First-principles data

DFT (PBE) run on Sn4Pb2SSe5 (Cm), -1.5% uniaxial strain along [001] finished: energy difference ΔE with respect to the unstrained lattice = 0.557 meV per atom, uniaxial stress (tension positive) = -0.429 GPa
MACE-MPA-0 (machine-learned potential) run on Cd2SeS (Pmn21), +0.5% biaxial strain in the (001) plane finished: energy difference ΔE with respect to the unstrained lattice = 0.149 meV per atom, mean in-plane normal stress in the tension-positive convention = 0.168 GPa
DFT (PBEsol) run on Ti2ZrHfO8 (C222), +1% uniaxial strain along [010] finished: energy difference ΔE with respect to the unstrained lattice = 0.424 meV per atom, uniaxial stress (tension positive) = 1.227 GPa
SevenNet-l3i5 (machine-learned potential) run on Zr2SrBaO6 (Amm2), +3% biaxial strain in the (001) plane finished: energy difference ΔE with respect to the unstrained lattice = 22.36 meV per atom, mean in-plane normal stress in the tension-positive convention = 7.598 GPa
PET-OMat-S (machine-learned potential) run on PtPdGeSi (P21/m), +1% biaxial strain in the (001) plane finished: energy difference ΔE with respect to the unstrained lattice = 1.879 meV per atom, mean in-plane normal stress in the tension-positive convention = 1.867 GPa
rigid-ion Morse (force field) run on Zn2Mg5O7 (C2/m), +3% biaxial strain in the (100) plane, other dimensions held finished: energy difference ΔE with respect to the unstrained lattice = 20.02 meV per atom, mean in-plane normal stress in the tension-positive convention = 10.55 GPa
optB88-vdW run on elpasolite CLYC (Fm-3m), +2% uniaxial strain along [110] finished: energy difference ΔE with respect to the unstrained lattice = 1.207 meV per atom, uniaxial stress (tension positive) = 0.661 GPa
DFT (PBE) run on Sn2ZnGeO4 (Cm), +2.4% biaxial strain in the (100) plane finished: energy difference ΔE with respect to the unstrained lattice = 6.270 meV per atom, mean in-plane normal stress in the tension-positive convention = 2.498 GPa
SevenNet-0 (machine-learned potential) run on VCaSrO4 (I4mm), -2.4% uniaxial strain along [001], other dimensions held finished: energy difference ΔE with respect to the unstrained lattice = 4.728 meV per atom, uniaxial stress (tension positive) = -4.896 GPa
DFT (PBE) run on Fe2Mn (P-3m1), +1.5% biaxial strain in the (0001) plane, other dimensions held (remark: doubtful) finished: energy difference ΔE with respect to the unstrained lattice = 7.773 meV per atom
PET-OMat-S (machine-learned potential) run on CrZr2B2 (P4/mbm), +3% biaxial strain in the (001) plane, other dimensions held (remark: not the ground state) finished: energy difference ΔE with respect to the unstrained lattice = 27.73 meV per atom, mean in-plane normal stress in the tension-positive convention = 10.45 GPa
MACE-MPA-0 (machine-learned potential) run on Pt2Co3Re3 (P-6m2), +0.75% shear strain between [11-20] and [0001] finished: energy difference ΔE with respect to the unstrained lattice = 0.228 meV per atom, stress in shear = 0.727 GPa
DFT (PBEsol) run on niobium dioxide (C2/m), -4.5% uniaxial strain along [001] finished: energy difference ΔE with respect to the unstrained lattice = 15.32 meV per atom, uniaxial stress (tension positive) = -7.796 GPa
DFT-LDA run on SnPbSeTe (P4/mmm), -3% biaxial strain in the (001) plane finished: energy difference ΔE with respect to the unstrained lattice = 27.33 meV per atom, mean in-plane normal stress in the tension-positive convention = -5.477 GPa
r2SCAN meta-GGA run on anti-NiAs-type niobium nitride, -3% biaxial strain in the (11-20) plane, other dimensions held (remark: doubtful: it includes the strain energy of another functional's geometry) finished: energy difference ΔE with respect to the unstrained lattice = 83.23 meV per atom
PET-MAD-S 1.6 (machine-learned potential) run on NbTa4C5 (R-3m), -1% biaxial strain in the (0001) plane finished: energy difference ΔE with respect to the unstrained lattice = 2.445 meV per atom, mean in-plane normal stress in the tension-positive convention = -3.559 GPa
PET-OMat-S (machine-learned potential) run on CrGaO3 (R32), +1.5% biaxial strain in the (0001) plane finished: energy difference ΔE with respect to the unstrained lattice = 5.215 meV per atom, mean in-plane normal stress in the tension-positive convention = 5.426 GPa
MACE-MPA-0 (machine-learned potential) run on Zn5CdS6 (R3m), +2% uniaxial strain along [0001] finished: energy difference ΔE with respect to the unstrained lattice = 2.834 meV per atom, uniaxial stress (tension positive) = 2.157 GPa
GFN1-xTB (tight binding) run on InAl2PAs2 (Imm2), +1.2% biaxial strain in the (010) plane finished: energy difference ΔE with respect to the unstrained lattice = 2.285 meV per atom, mean in-plane normal stress in the tension-positive convention = 1.310 GPa
DFT (PBE) run on alpha-cesium lead bromide, +2% biaxial strain in the (111) plane finished: energy difference ΔE with respect to the unstrained lattice = 2.064 meV per atom, mean in-plane normal stress in the tension-positive convention = 0.393 GPa
DFT (PBE) run on AlLiK8P4 (C2/m), +0.5% biaxial strain in the (010) plane finished: energy difference ΔE with respect to the unstrained lattice = 0.123 meV per atom, mean in-plane normal stress in the tension-positive convention = 0.145 GPa
GFN1-xTB (tight binding) run on Mo2S3Se (P3m1), -1.5% uniaxial strain along [1-100] (remark: doubtful: it relaxed to a cell whose proportions differ from the given one's by over 8%) finished: energy difference ΔE with respect to the unstrained lattice = 1.762 meV per atom, uniaxial stress (tension positive) = -2.062 GPa
DFT (PBE) run on PdPtSi (F-43m), +1.5% biaxial strain in the (001) plane (remark: doubtful) finished: energy difference ΔE with respect to the unstrained lattice = 2.410 meV per atom
MACE-MPA-0 (machine-learned potential) run on PdNi7Ge4Si4 (Pm), +2.25% biaxial strain in the (001) plane, other dimensions held finished: energy difference ΔE with respect to the unstrained lattice = 11.43 meV per atom, mean in-plane normal stress in the tension-positive convention = 5.791 GPa